DFT results

When a pair made of a zirconium atom occupying a silicon lattice site and an oxygen-site vacancy in α-quartz SiO₂ (charge +1, spin 1/2, about C1 symmetry, nucleus: O with 2 Si at 1.61 Å, 3.77 Å from the atom with the most spin) is calculated with r2SCAN on HSE06 geometries (remark: this charge is never the stable one; in a test radical the isotropic part was over 25% off the all-electron value), the a_iso(¹⁷O) is -2.41 MHz and the ¹⁷O dipolar hyperfine coupling T (A∥ = a_iso + 2T) is -0.56 MHz.

We ran PBEsol on HSE06 geometries on a tungsten interstitial in monoclinic HfO₂ (charge -1, spin 1/2, about C1 symmetry, nucleus: O with 4 Hf at 2.15 to 2.30 Å and 1 W at 2.28 Å, 2.28 Å from the atom with the most spin) and found that its a_iso(¹⁷O) is -4.97 MHz, its ¹⁷O dipolar hyperfine coupling T (A∥ = a_iso + 2T) is -1.37 MHz, its eQV_zz/h at the ¹⁷O nucleus is -2.00 MHz and its ∫(ρ↑ − ρ↓) dV over the atom's Voronoi cell is 0.027 electrons.

We ran DFT-HSE06 on an aluminum-site vacancy in theta-Al₂O₃ (charge +1, spin 1, on the Al site with 4 O at a mean 1.77 Å, about C1 symmetry, nucleus: O with 4 Al at 1.81 to 2.03 Å, 2.65 Å from the atom with the most spin) (remark: the state is in doubt) and found that its a_iso(¹⁷O) is -3.21 MHz, its ¹⁷O dipolar hyperfine coupling T (A∥ = a_iso + 2T) is -2.57 MHz, its eQV_zz/h at the ¹⁷O nucleus is -1.10 MHz, its ηQ is 0.64, its ∫(ρ↑ − ρ↓) dV over the atom's Voronoi cell is 0.026 electrons and its Ns↑ − Ns↓ in the atom's PAW sphere is 0.001 electrons.

We ran DD-PBE0 on HSE06 geometries on a pair made of an oxygen-site vacancy and an oxygen-site vacancy in HfSiO₄ (I4₁/amd) (charge -3, spin 1/2, about C1 symmetry, nucleus: O with 1 Si at 1.71 Å and 2 Hf at 2.08 to 2.17 Å, 3.76 Å from the atom with the most spin) and found that its a_iso(¹⁷O) is -22.5 MHz, its ¹⁷O dipolar hyperfine coupling T (A∥ = a_iso + 2T) is -2.63 MHz and its ∫(ρ↑ − ρ↓) dV over the atom's Voronoi cell is 0.020 electrons.